DFT results

| Compound | Space group | System | Method | Remark | Result |
|---|---|---|---|---|---|
| amorphous Ga-Zn oxide (Ga:Zn = 1:2) | - | Ga atom (bonded to 4 O; 2.45 Å from the defect) at interstitial H (charge -1; as a hydroxyl; nearest metals Ga at 2.5 Å, Zn at 2.6 Å, Ga at 2.7 Å, Zn at 2.7 Å and Zn at 2.7 Å) | HSE06 on r2SCAN geometries | such values missed their lab check; a learned potential made the glass; metals trap two of the electrons, and in HSE06 such forms are almost never as stable as charge +1 | ⁷¹Ga quadrupole coupling constant (C_Q) 16.8 MHz |
| SiH₃Cl* → SiH₂Cl* + H* on Si-terminated C54-TiSi₂(111) with preadsorbed CH₃ at 10.3 nm⁻² | - | lateral cell area: 1.36 nm² | optB88-vdW//rev-vdW-DF2 | the same calculation in rev-vdW-DF2 missed its lab check on clean surfaces' barriers; the surface itself rearranges; the layer rearranges into a lower form than its reference; the layer has a lower arrangement that the search missed; counts from the reactant's rearranged layer; the top may be too high, as its layer is in a higher form than the reactant's; may include a further rebuilding of the surface; the barrier may be too low, as DFT didn't follow the whole path | transition-state energy relative to the adsorbed reactant 2.17 eV |
| H₃PO₄-induced splitting of Sn(OH)₃-OSn(OH)₃ (SnO₂ model cluster) at its Sn–O bond under aqueous conditions | - | no extra explicit waters, [etchant] = 1 mol/L, route where the incoming group first coordinates the metal | LC-ωPBE-D3(BJ)/SMD//B3LYP-D4 | this method missed its lab check; the metal has fewer neighbors than in many solids, so may react far more easily than its film; the metal may hold too few waters; ωB97M-V's barriers on metals are below measured ones; forms with a further bridge, which can be much lower, were left out | Gibbs free energy of activation ΔG‡ at 25 °C for the greatest climb from the reactants or any previously reached minimum 47.8 kJ mol⁻¹; log₁₀(k_TST/s⁻¹) per bond (25 °C, [etchant] = 1 M) 4.4 |
| α-quartz SiO₂ | - | Kᵢ-C_O complex, charge +1, spin 1, about C1 symmetry, nucleus: O with 2 Si at 1.61 to 1.62 Å, 2.77 Å from the atom with the most spin | HSE06 | - | p-orbital spin population in the atom's PAW sphere 0.026 electrons |
| an extra K atom in amorphous Ta3N5 | - | charge +1, Fermi level at mid-gap, mean over cells' lowest sites | DD-PBE0 on r2SCAN geometries | not checked against measurements; a learned potential made the glass; the glass settled further in some cells | formation energy with μ_K set to the energy of an isolated K atom -2.76 eV |
| m-ZrO₂ | - | Niᵢ, q = +2, w/o free-carrier scattering, directional avg. | r2SCAN + T-matrix and Boltzmann transport | this method missed its lab check on dopants that give free carriers; the defect's scattering is probably a little low; the host's anharmonic force constants fit less well than usual | lattice heat conductivity for 1 × 10¹⁷ defects per cubic centimetre at 300 K 10.8 W/m-K; phononic thermal conductivity at 300 K with 1 × 10¹⁸ defects per cubic centimeter 10.8 W/m-K; phonon thermal conductivity at 300 K and a defect density of 1 × 10¹⁹ cm⁻³ 10.6 W/m-K; lattice thermal conductivity at 300 K for a defect concentration of 1 × 10²⁰ cm⁻³ 9.42 W/m-K; κ_lat(300 K) at a defect concentration of 1×10²¹ cm⁻³ 5.66 W/m-K |
| amorphous GeSe₂ network | - | reaction Se-Se + H2 → Se-H + H-Se of one molecule with one Se-Se bond, at one 2.31 Å bond picked for a low transition state and for a low product, with the attacked Se bonded to 1 Se and 1 Ge, and the leaving Se to 1 Se and 1 Ge at an angle of 100° to the bond | r2SCAN on r2SCAN+rVV10 geometries | not checked against measurements; a learned potential made the glass | reactant complex energy with respect to the isolated molecule and the empty glass -0.02 eV |
| molybdenum silicide (Mo₃Si) | Pm3̄n | Re diffusion via vacancies, occupying the Mo lattice site, associated with a missing Mo atom | optB86b-vdW on r2SCAN geometries | not checked against measurements | binding energy of the solute–vacancy pair (positive values mean binding) 0.17 eV |
| gas-phase ligand exchange NiCl₂ + (CH₃)₂NNH₂ → Ni(CH₃N(CH₃)NH)Cl + HCl | - | - | collision-limit rate theory on ωB97M-V//ωB97X-D3(BJ) | this method missed its lab check on rates; no saddle was found, and the real rate may be far lower; a ground state's spin is unsure; the pair may be trapped as a complex | log10 of the upper-bound bimolecular rate constant in cm³/(molecule·s) at 100 °C (high-pressure limit) -15.3; log10 of the upper-bound bimolecular rate constant in cm³/(molecule·s) at 200 °C (high-pressure limit) -14.0; log10 of the upper-bound bimolecular rate constant in cm³/(molecule·s) at 300 °C (high-pressure limit) -13.1; log10 of the upper-bound bimolecular rate constant in cm³/(molecule·s) at 400 °C (high-pressure limit) -12.5 |
| amorphous InGaZnO4 | - | O atom (neighbours Ga at 1.96 Å (which has 3 O), Ga at 2.04 Å (5 O), In at 2.16 Å (5 O), Zn at 2.32 Å (5 O), Zn at 2.47 Å (4 O); 2.73 Å from the defect) at an O vacancy holding one H (charge 0; as H on metal; the missing O was bonded to 3 In and 1 Zn; nearest metals Zn at 1.8 Å, In at 2.2 Å, In at 2.4 Å, In at 2.6 Å and Zn at 3.0 Å) | r2SCAN | a learned potential made the glass; it may ionize in a larger cell; this form is never the stable one in HSE06 | integrated s spin density within the atom's PAW sphere 0.009 electrons; p-orbital spin population in the atom's PAW sphere 0.047 electrons |
| gas-phase formation of GaH₂(CH₃) and AlH₂(CH₃) from GaH(CH₃)₂ and AlH₃ via ligand exchange | - | - | ωB97X-D3(BJ) | - | ΔS of reaction at 1 bar and 298 K 20.7 J/(mol K); change in zero-point energy on reaction 0.6 kJ mol⁻¹ |
| amorphous multicomponent oxide with In, Ga and Zn cations in a mole ratio of 1:4:1 | - | Ga atom (bonded to 4 O; 2.58 Å from the defect) at an O vacancy holding two H (charge 0; as two H on metals; the missing O was bonded to 2 Ga and 1 Zn; nearest metals Ga at 1.8 Å, Ga at 2.4 Å, Zn at 2.6 Å, Ga at 3.0 Å and Ga at 3.6 Å) | r2SCAN | not checked against measurements; a learned potential made the glass; includes a lasting rearrangement of the glass; with the core hole its sign may differ | Ga 1s binding energy shift in the initial-state approximation, relative to the Ga mean in the pristine film 0.18 eV; initial-state contribution to the Ga 1s binding energy shift, referenced to the same atom with no defect present 0.20 eV |